monoclinic HfO2 in P21/c, F on O's site next to Sr on Hf's site, charge -1, on the O site with 3 Hf at 2.04 to 2.14 Å, atom: Hf with 6 O at 2.04 to 2.22 Å and 1 F at 2.07 Å, 2.1 Å from the defect / r2SCAN / Bader charge of Hf (ground state) 2.65 e / change in the Bader charge of Hf (from the perfect crystal) 0.00 e